formula & space group & case & theory & remark & isotropic hf interaction constant a of ⁶⁹Ga [MHz] & axial hyperfine coupling constant b of ⁶⁹Ga (with A∥ = a + 2b) [MHz] \\
\hline
wurtzite GaN & P63mc & substitutional As on the N site next to substitutional F on the N site (As_N–F_N), charge +1, spin 1/2, about C1 symmetry, nucleus: Ga with 2 N at 1.92 Å and 1 As at 2.28 Å, with the most spin & HSE06 & this charge is never the stable one; the isotropic part lacks core polarization & 1298 & 85.3 \\